Computed values

1. 4H-silicon carbide in P6₃mc, #186, C–B complex (Cᵢ–B_Si), 4H polytype, charge 0, spin 1/2, on the hexagonal site of Si, about Cs symmetry, nucleus: C with 1 B at 1.58 Å and 3 Si at 1.86 to 1.95 Å, 2.49 Å from the atom with the most spin, mean of 2 alike: DFT-HSE06 isotropic ¹³C hyperfine coupling a 47.4 MHz, axial ¹³C hyperfine coupling b (A∥ = a + 2b) 3.33 MHz, net spin on the atom (in its Voronoi cell) 0.035 electrons, net s spin on the atom (in its PAW sphere) 0.007 electrons, net p spin on the atom (in its PAW sphere) 0.017 electrons